Calculated properties

With GW (G0W0@r2SCAN), we obtain for KNbTe2 in P63/mmc (start: r²SCAN) a calculated band gap of 0.86 eV.
With DFT-r2SCAN, we obtain for BaHf8C4O8 in P-3m1 a modulus of elasticity in shear of 59 GPa and a tensile modulus of 148 GPa.
With r2SCAN+rVV10, we obtain for orthorhombic Sr2MgSe3 in Cmc21 a mean atomic volume of 28.2 Å^3/atom.
With DFT-r2SCAN, we obtain for monoclinic CrHfNb10Te16 in Pm a compression modulus of 54 GPa.
Calculations on C15 LaPt2 in Fd-3m with DFT-r2SCAN yield a modulus of elasticity in shear of 65 GPa and a tensile modulus of 170 GPa.
Calculations on orthorhombic CaRu2Ge2 in Fddd with DFT-r2SCAN yield a mean energy for a set of vacant lattice sites of 2.40 eV.
With DFT-PBEsol, we obtain for rhombohedral CsNi3Ge4 in R-3m a compression modulus of 29 GPa.
Calculations on N at an interstitial site in orthorhombic Th2Ni3 in Cmcm with DFT-r2SCAN (remark: in a cell of 20 atoms) yield a binding energy for single-N insertion of 1.99 eV and a volume occupied by a single inserted N atom of 3.3 Å^3.
With DFT-r2SCAN, we obtain for tetragonal LiBe2AlTe4 in I-42m a net magnetization of 0.00 μB per atom.
Calculations on Mg3ZnSe4 in P-43m with r2SCAN+rVV10 yield a modulus of elasticity in shear of 19 GPa and a tensile modulus of 52 GPa.
With r2SCAN+rVV10, we obtain for cubic CsCuTeS3 in P213 a calculated minimum vertical gap between the valence and conduction bands of 1.93 eV.
Calculations on a (111) slab of cuprite cuprous oxide with r2SCAN+U+rVV10 yield a specific surface energy of 0.97 J/m^2.